HfZrV4 in Pmma (2 + 2 superlattice) was studied in r²SCAN, where its avg. distance from Hf to its 16 NNs equals 3.057 Å.